Computed values

Gd₃AlO(110) surface (#221) by r²SCAN => surface energy 1.19 J/m²
LaNi₄Pt(331) surface (#216) by r²SCAN => surface energy 1.36 J/m²
V47WN24 (Cm), (021) surface by r²SCAN => surface energy 2.94 J/m²
Ta₂Ni₇(130) surface (#12), no spin by r²SCAN => surface energy 2.60 J/m²